formula	space group	case	functional	remark	result
Ti(CH3CH(CH3)O)4 adsorbed on Al-terminated Al3Ti(110) precovered with 5.9 CH3 per nm²	-	cell cross-section 1.87 nm^2	RPBE//rev-vdW-DF2	the same calculation in rev-vdW-DF2 missed its lab check on clean surfaces; an adsorbed state may be short-lived	ΔE_ads (negative for stable adsorption) 0.54 eV
gas-phase ion-pair dissociation e⁻ + InClI2 → InClI⁺ + I⁻ + e⁻	-	-	CCSD(T)//ωB97X-D3(BJ)	not checked against measurements	thermochemical threshold E_th(0 K) 7.33 eV
Ag2ScAl	Fm-3m	r2SCAN structure	PBEsol	-	Sharvin conductance per unit area through the (001) plane 0.522 ×10¹⁵ S/m²; Sharvin conductance per unit area through the (110) plane 0.538 ×10¹⁵ S/m²; Sharvin conductance per unit area through the (111) plane 0.575 ×10¹⁵ S/m²
TiSi(210) surface reaction SiBrCl3* → SiCl3* + Br* (Si-terminated slab, cell edges b < c < a)	-	-	rev-vdW-DF2	not checked against measurements	ΔE_rxn (species adsorbed separately) -1.78 eV